DFT results

1. hydroxylated bixbyite In2O3(111), with 3.4 bridging OH per nm², reaction O-SnBr3* + H2O → O-SnBr2(OH)* + HBr (co-reactant's ligand exchange; following O-H* + SnBr4 → O-SnBr3* + HBr; the grafted Sn is bonded to one O and one OH of the surface), 1.78 nm² cell: r2SCAN+rVV10 Sn–O distance for the bond formed in the reaction, in the product 2.00 angstrom